Simulation summary

## gas-phase reaction Zr(tBu)4 → Zr(tBu)3 + tBu
PBE0-D3(BJ) results
Zr-C bond length to the leaving ligand in the reactant: 2.256 angstrom
summed Wiberg-Mayer bond order to the departing ligand: 0.78
k_rel (relaxed force constant) of the bond undergoing dissociation: 156 N/m
Σq_Bader over the atoms of the leaving ligand, reactant state: -0.53 e
electronic dissociation energy to unrelaxed fragments: 317 kJ/mol

## surface reaction MoF₆(ads) + H(ads) → MoF₅(ads) + HF(ads) on Mo/N-terminated β-Mo₂N(001)
harmonic transition-state theory on RPBE//rev-vdW-DF2 results
remark: the saddle has no imaginary mode on a rigid slab; a lower path, on which other bonds change too, may exist
log10 of the forward rate constant in site⁻¹ s⁻¹ at 200 °C and unit coverages: -4.5
log10 of the forward rate constant in site⁻¹ s⁻¹ at 300 °C and unit coverages: -1.9
log10 of the forward rate constant in site⁻¹ s⁻¹ at 400 °C and unit coverages: 0.0

## wurtzite aluminum nitride, Pt_Al center, charge -3, atom: N with 3 Al at 1.78 to 1.82 Å and 1 Pt at 2.10 Å, 2.1 Å from the defect
HSE06 ΔSCF on r²SCAN geometries results
remark: such values missed their lab check
N 1s binding energy shift with respect to the pristine bulk: -2.41 eV

## gallium arsenide [F4̄3m, #216], C substituting for Ga at the Ga core of a 30° Shockley partial, Burgers vector 1/6⟨112⟩, line along ⟨110⟩, glide plane (111), core structure: glide set, with its core atoms paired along the line, one defect per 16.0 Å of line
r²SCAN results
remark: this method missed its lab check in Si; includes the potential of a charged line, which depends on the cell
dislocation binding energy of the defect with charge +1, positive if attractive: 1.33 eV

## methylated amorphous SiO2 (a model of SiOCH), with 2.8 Si-CH3 and 1.4 OH per nm², reaction OH* + imidazole → N2C3H3* + H2O, 1.45 nm² cell
optB88-vdW//r²SCAN+rVV10 results
remark: r2SCAN+rVV10 missed its lab check on barriers; one patch of a glass that a learned potential made; the slab may have a lower form
activation barrier from the adsorbed state: 2.45 eV
energy of the transition state with respect to the separated reactants: 1.25 eV

## Ta(NH₂)(HF)F₂* on the N-terminated ε-TaN(101̄1) surface
optB88-vdW//rev-vdW-DF2 results
remark: the same calculation in rev-vdW-DF2 missed its lab check; some starts fell apart, so it may be short-lived
ΔE_form (ref. Ta(s), HF(g), NH₃(g), H₂(g)): -5.68 eV

## β-Si₃N₄(0001) surface terminated with 6.0 OH nm⁻² and 6.0 NH nm⁻², tricarbonyl(cycloheptatriene)molybdenum adsorbed, surface cell area 1.50 nm², p = 10 Pa
transition-state theory on rev-vdW-DF2//r²SCAN+rVV10 results
remark: not checked against measurements; the slab has a lower form
log10 of the fractional coverage of physisorbed or chemisorbed intact molecules in equilibrium with the gas at 250 °C, not counting reactions: -8.8

## amorphous Al₂O₃ with 7.2×10¹⁴ OH/cm², reaction Mo(cht)(CO)3 → Mo(cht)(CO)2* + CO (Mo(cht)(CO)3 = tricarbonyl(cycloheptatriene)molybdenum) at a full inhibitor layer of acetylacetone (enol) (bound by Hacac + OH* → C5H7O2* + H2O; 3.6 per nm²), less one molecule per cell,, in-plane cell area 1.11 nm²
r²SCAN+rVV10 results
remark: an unconfirmed saddle; one patch of a glass that a learned potential made; the slab has a lower form
Mo–O distance between the reacting atoms in the transition state: 2.32 angstrom
Mo–C distance between the reacting atoms in the transition state: 2.85 angstrom

## Si at the Σ3 (111)[1-10] symmetric tilt grain boundary in fcc Cu, one solute atom per 0.66 nm²
RPBE results
remark: only its sign in r2SCAN was checked against measurements
Rice-Wang change in cleavage work per impurity atom (negative when embrittling), impurity at its minimum-energy site on either cleaved surface: -0.29 eV

## amorphous In-Ga-Zn-O (In:Ga:Zn = 4:2:3), Zn atom (neighbours O at 1.97, 1.98, 2.15 and 2.20 Å; nearest metal In at 3.06 Å; 2.03 Å from the defect) at an O vacancy (charge +1; the missing O was bonded to 3 In and 1 Zn; nearest metals Zn at 2.0 Å, In at 2.1 Å, In at 2.6 Å, In at 3.1 Å and Zn at 3.6 Å)
r²SCAN results
remark: a learned potential made the glass; it may ionize in a larger cell; this form is never the stable one in HSE06
spin-up minus spin-down s-electron count in the atomic PAW sphere: 0.017 electrons
p component of the local spin magnetization in the PAW sphere: 0.010 electrons
d-projected spin population within the atomic PAW sphere: 0.002 electrons

## SiO₂/GaN (polar faces), Si atom (bonded to 4 O at 1.59 to 1.76 Å; 1.8 Å from the defect's centre; 4.3 Å into the amorphous SiO2 from the interface at the Ga face (0001) of GaN) at an O vacancy (charge +2; 4.4 Å into the amorphous SiO2 from the interface at the Ga face (0001) of GaN) in a stack
HSE06 ΔSCF results
remark: atoms' shifts narrowly missed their lab check; one small model of the interface; includes a wider rearrangement of the stack; atoms move off their sites; the defect has rebonded away from its first site; the frozen core made Si's shifts 12% too large in test molecules
Si 2p core-level shift relative to the same atom in the defect-free structure: 1.36 eV

## amorphous InGaZnO4, Zn atom (bonded to 3 O at 1.88 to 1.89 Å), defect-free, quenched sample 3
LAK on r²SCAN geometries results
remark: such values missed their lab check; a learned potential made the glass
C_Q (e²qQ/h) of ⁶⁷Zn: 53.1 MHz